Computed values

α-cristobalite SiO2(101) with 4.9 NH2 per nm², etch step (*O)SiF3 + HCl(g) → *OH + SiClF3(g) (HCl breaking the last Si-O back bond; once the site has reacted with 2 HF), 1.63 nm² cell by transition-state theory on r²SCAN+rVV10 (remark: this method missed its lab check on barriers; a higher saddle may lie on the way; the surface is metastable, as it has a lower form) -> log10 of the rate of crossing the barrier in s⁻¹ (from the gas at 1 Torr, per free site, 250 °C) -6.4, log10 of the rate of crossing the barrier in s⁻¹ (from the gas at 1 Torr, per free site, 600 °C) -3.0
F/NH-terminated β-Si3N4(0001) (6.0 F/nm², 6.0 NH/nm²), etch step (*N)SiF3 + H(g) → *N• + SiHF3(g) (H• breaking the last Si-N back bond, from the Si side; once the site has reacted with 2 HF), 1.50 nm² cell by transition-state theory on rev-vdW-DF2//r²SCAN+rVV10 (remark: r2SCAN+rVV10 missed its lab check on barriers; a lower path may exist; semilocal DFT tends to lower or remove radicals' barriers) -> log10 of the rate of crossing the barrier in s⁻¹ (from the gas at 1 Torr, per free site, 25 °C) -4.7, log10 of the rate of crossing the barrier in s⁻¹ (from the gas at 1 Torr, per free site, 250 °C) -0.6, log10 of the rate of crossing the barrier in s⁻¹ (from the gas at 1 Torr, per free site, 600 °C) 1.4
otherwise hydrogen-terminated Ge(001) 2x1 surface, reaction SiCl4(g) → SiCl3* + Cl* (dissociative adsorption; SiCl3 goes to the Ge atom and Cl to the Sn atom) at neighbouring atoms of two dimers in one row (bare Ge and bare Sn), 2.56 nm² cell by transition-state theory on HSE06-D3(BJ)//r²SCAN+rVV10 with a ωB97M-V cluster correction (remark: r2SCAN+rVV10 missed its lab check on barriers; a lower path may exist) -> log10 of the rate of crossing the barrier in s⁻¹ (from the gas at 1 Torr, per free site, 300 °C) 0.2, log10 of the rate of crossing the barrier in s⁻¹ (from the gas at 1 Torr, per free site, 400 °C) 0.4, log10 of the rate of crossing the barrier in s⁻¹ (from the gas at 1 Torr, per free site, 500 °C) 0.6, log10 of the rate constant of crossing the barrier in s⁻¹ (from the adsorbed state, 300 °C) 6.2, log10 of the rate constant of crossing the barrier in s⁻¹ (from the adsorbed state, 400 °C) 7.1, log10 of the rate constant of crossing the barrier in s⁻¹ (from the adsorbed state, 500 °C) 7.7
4H-polytype SiC(0001) carrying one H on every surface Si atom, reaction Si-H* + InMe3 → Si-InMe2* + CH4 (ligand exchange on a hydrogen-ended surface), 0.98 nm² cell by transition-state theory on HSE06-D3(BJ)//r²SCAN+rVV10 with a CCSD(T) cluster correction (remark: not checked against measurements; on the hexagonally stacked one of this polytype's two terraces) -> log10 of the rate of crossing the barrier in s⁻¹ (from the gas at 1 Torr, per free site, 100 °C) -19.6, log10 of the rate of crossing the barrier in s⁻¹ (from the gas at 1 Torr, per free site, 200 °C) -15.5, log10 of the rate of crossing the barrier in s⁻¹ (from the gas at 1 Torr, per free site, 300 °C) -12.8, log10 of the rate of crossing the barrier in s⁻¹ (from the gas at 1 Torr, per free site, 400 °C) -10.9, log10 of the rate constant of crossing the barrier in s⁻¹ (from the adsorbed state, 100 °C) -13.7, log10 of the rate constant of crossing the barrier in s⁻¹ (from the adsorbed state, 200 °C) -8.2
H-terminated Ge(100)-(2×1) with one H per dimer atom, reaction Ge-H* + ZrCl4 → Ge-Cl* + ZrHCl3 (ligand's swap with surface hydrogen), 1.28 nm² cell by transition-state theory on RPBE//r²SCAN+rVV10 (remark: not checked against measurements) -> log10 of the rate of crossing the barrier in s⁻¹ (from the gas at 1 Torr, per free site, 100 °C) -19.5, log10 of the rate of crossing the barrier in s⁻¹ (from the gas at 1 Torr, per free site, 200 °C) -15.2, log10 of the rate of crossing the barrier in s⁻¹ (from the gas at 1 Torr, per free site, 300 °C) -12.3, log10 of the rate of crossing the barrier in s⁻¹ (from the gas at 1 Torr, per free site, 400 °C) -10.3